First-principles data

Calculations on an In atom (with a share of the trapped electrons; neighbours O at 2.13, 2.13, 2.18 and 2.54 Å; nearest metal Ga at 2.62 Å; 1.84 Å from the defect) at an O vacancy holding one H (charge -1; as H on metal; the missing O was bonded to 1 In and 2 Ga; nearest metals Ga at 1.7 Å, In at 1.8 Å, Ga at 2.1 Å, Ga at 3.0 Å and Ga at 3.5 Å) in amorphous 2:3:1 indium-gallium-zinc oxide with r2SCAN ΔSCF (remark: not checked against measurements; a learned potential made the glass; the structure isn't a minimum in HSE06; metals trap two of the electrons, and in HSE06 such forms are almost never as stable as charge +1; includes a lasting rearrangement of the glass; without the cell's charged background, about 0.2 eV higher per unit of positive charge) yield a core-level In 3d binding-energy shift (relative to its element's mean in the defect-free film) of -0.42 eV.
Calculations on an In atom (with a share of the trapped electrons; neighbours O at 2.07, 2.15 and 2.27 Å; nearest metal In at 2.75 Å; 3.99 Å from the defect) at interstitial H (charge -1; as a hydroxyl; nearest metals In at 2.6 Å, In at 2.7 Å, In at 2.7 Å, In at 2.9 Å and In at 2.9 Å) in amorphous In<sub>2</sub>O<sub>3</sub> (a-In<sub>2</sub>O<sub>3</sub>) with HSE06 on r2SCAN geometries (remark: such values missed their lab check, which had only other elements; a learned potential made the glass; metals trap two of the electrons, and in HSE06 such forms are almost never as stable as charge +1; includes a lasting rearrangement of the glass) yield a quadrupole coupling C_Q of ¹¹⁵In of 350 MHz and a field-gradient asymmetry η of 0.48.
Calculations on a surface Ni atom (bonded to 9 Ni, and to O and C of the adsorbate; 0.1 Å above the adsorbate-free surface's top heavy atom) beside the adsorbed product of the step CoCp(CO)2 → Co(C5H5)(CO)* + CO* on uncovered (111) face of nickel (at a coverage of 1.20/nm²) with r2SCAN+rVV10 (remark: the product may have lower forms) yield a shortest bond length Ni-Ni of 2.42 Å, a longest bond length Ni-Ni of 2.52 Å, a bond length Ni-O (to the adsorbate) of 2.03 Å and a bond length Ni-C (to the adsorbate) of 2.17 Å.
With DFT (r2SCAN), we obtain for H_i near the a-Al<sub>2</sub>O<sub>3</sub>/a-SiO<sub>2</sub> interface (on the a-Al<sub>2</sub>O<sub>3</sub> side, 2.6 Å from interface 1, bonds: 1 O at charge +1, 2 Al at charge -1, Fermi level at the valence band maximum of a-Al<sub>2</sub>O<sub>3</sub>, chemical potential from H<sub>2</sub> molecules) (remark: one site in one model; its depth differs with its charge; not checked against measurements) a formation energy (charge -1) of 3.15 eV.
Calculations on a complex of an O vacancy and C replacing O in sapphire (alumina) (charge -1, C1 symmetry, local vibrational mode: the highest of 2) with DFT (r2SCAN) (remark: its lab check passed, but had no case like this) yield an isotope shift of the harmonic wavenumber (¹³C in place of ¹²C at the defect's C) of -34.0 cm-1.
With transition-state theory on HSE06-D3(BJ)//r2SCAN+rVV10, we obtain for the ligand transfer F* + Ga(CH3)3 → CH3* + GaF(CH3)2, which hands CH3 to a top Hf atom (originally bonded to 5 F and 1 O) on am-HfO<sub>2</sub> with 6.7 F per nm² of surface (periodic surface cell, 1.19 nm² in area) (remark: r2SCAN+rVV10 missed its lab check on barriers; a higher saddle may lie on the way; a lower path may exist; one patch of a glass that a learned potential made; the barrier may be largely the molecule's release from another site; the products lie above the transition state; the saddle may be that of another motion; the surface is metastable, as it has a lower form) a log10 of the rate of crossing the barrier in s⁻¹ (from the gas at 1 Torr, per free site, 150 °C) of -7.3, a log10 of the rate of crossing the barrier in s⁻¹ (from the gas at 1 Torr, per free site, 250 °C) of -5.8, a log10 of the rate of crossing the barrier in s⁻¹ (from the gas at 1 Torr, per free site, 350 °C) of -4.8, a log10 of the rate constant of crossing the barrier in s⁻¹ (from the adsorbed state, 150 °C) of -4.9, a log10 of the rate constant of crossing the barrier in s⁻¹ (from the adsorbed state, 250 °C) of -1.3 and a log10 of the rate constant of crossing the barrier in s⁻¹ (from the adsorbed state, 350 °C) of 1.2.
Calculations on the 12 Ga atoms in amorphous In-Ga-Zn oxide (In:Ga:Zn = 2:1:3) (defect-free, quenched sample 6) with DFT (r2SCAN) (remark: not checked against measurements; a learned potential made the glass) yield a standard deviation over atoms of the initial-state Ga 1s shift of 0.19 eV, a lowest initial-state Ga 1s binding-energy shift (relative to their mean) of -0.29 eV and a highest initial-state Ga 1s binding-energy shift (relative to their mean) of 0.33 eV.
Calculations on the band of the wag of CH2 bonded to C and N (mixed with the umbrella of CH3 bonded to C; 2 modes per cell) at the reacting site after the step O-H* + SiMe3(NEt2) → O-SiMe2(NEt2)* + CH4 on amorphous SiO<sub>2</sub> with 4.1 OH/nm² (computational cell 1.5 nm² in area) with r2SCAN+rVV10 (remark: one small patch, and a learned potential made the glass; the product may have lower forms) yield a share of the named motion in the band of 52 %.
With DFT (r2SCAN), we obtain for an O vacancy with added 2 H near the interface of SiO2 on Si(001) (model 3) (within non-crystalline SiO<sub>2</sub>, 5.6 Å from interface no. 1) (remark: one site in one model; one charge is only metastable; the passivant doesn't stay bonded at the defect; includes a wider rearrangement of the stack; its rebonding leaves an atom further out short of a bond; the defect moves or rebonds away from this site; its depth differs with its charge; the same calculation in HSE06 missed its lab check) a transition level above valence band of Si (+3/+2) of -3.53 eV.
With ωB97X-D3(BJ), we obtain for the exit-channel complex of the gas-phase Rh(C<sub>2</sub>H<sub>5</sub>)Cl<sub>2</sub> + Zn(C<sub>2</sub>H<sub>5</sub>)<sub>2</sub> → Rh(C<sub>2</sub>H<sub>5</sub>)<sub>2</sub>Cl + Zn(C<sub>2</sub>H<sub>5</sub>)Cl ligand exchange (total electron spin 0) (remark: a ground state's spin is unsure) an entropy at 298 K and 1 bar relative to the separated reactants of -188.2 J/(mol K).
With binary-encounter-Bethe (BEB) theory on G0W0 levels//ωB97X-D3(BJ), we obtain for gaseous CrOCl (name: chlorooxochromium) (remark: not checked against measurements) a peak total electron-impact ionization cross section of 8.36 Å² and an electron energy at the peak of the ionization cross section of 86 eV.
Calculations on an O atom (bonded to 2 Ga and 1 Zn; 1.89 Å from the defect) at interstitial H (charge +1; as a hydroxyl; nearest metals Zn at 2.3 Å, Zn at 2.4 Å, Ga at 2.5 Å, Zn at 2.5 Å and Zn at 2.5 Å) in gallium zinc oxide (amorphous, 1 Ga per 2 Zn) with DFT (r2SCAN) (remark: such values missed their lab check; a learned potential made the glass) yield a quadrupole coupling C_Q of ¹⁷O of 5.42 MHz and a field-gradient asymmetry η of 0.30.
With ωB97M-V//ωB97X-D3(BJ), we obtain for the gas-phase dissociation BCpMe2⁺ → BCpMe + CH3⁺ (remark: not checked against measurements) a dissociation energy at 0 K of 5.83 eV.
Calculations on C on Si's site next to interstitial H in 3C-SiC (space group F-43m) (3C polytype, charge +1, C3v symmetry, atom: the defect's C, with 3 C and 1 H as neighbours) with DFT (r2SCAN) yield an on-site force constant (stiffest axis, with all other atoms held) of 28.1 eV/Å², an on-site force constant (middle axis, with all other atoms held) of 28.1 eV/Å² and an on-site force constant (softest axis, with all other atoms held) of 18.8 eV/Å².
With PBEsol on r2SCAN+rVV10 geometries, we obtain for a vacuum-separated ZrO<sub>2</sub> (001) slab containing 6 cation planes and constructed from the non-centrosymmetric orthorhombic structure (space group Pca2_1) (polar axis along c, 1×2 supercell (53 Å²) with 2 OH⁻ adsorbed on the positive surface and 2 H⁺ on the negative, 1 Ce substituting for Zr in the negative surface's outermost cation layer) (remark: not checked against measurements) a solution energy (taking up fluorite CeO2 and giving off monoclinic ZrO2) of -0.280 eV per Ce.
With optB86b-vdW, we obtain for a bilayer of BiTeBr (Te-Bi-Br from the bottom) on BiTeBr (Br-Bi-Te from the bottom) midway between AcB CbA and AcB AcB stacking (stacking order: bottom → top, anions: uppercase) (remark: not checked against measurements; sensitive to the choice of valence shells) an energy relative to AcB CbA stacking of 14.69 meV per unit cell and an interlayer spacing between the facing atomic planes of 3.308 Å.